Calculated properties

According to DFT-r2SCAN, the point defect Ta<sub>V</sub><sup>0</sup> (site 2 of 2) in VHfTaC<sub>3</sub> (P3m1) (48-atom host supercell) has a D(E) averaged from about 0.4 eV below to about 0.4 eV above E<sub>F</sub> of 0.324 states/eV per atom.

At the DFT-r2SCAN level, the point defect Vac<sub>B</sub><sup>0</sup> in B<sub>4</sub>PAsSb<sub>2</sub> (I-42m) (32-atom host supercell) shows an average outward displacement of the defect's nearest neighbors of 0.013 Å and a maximum host-atom displacement of 0.175 Å.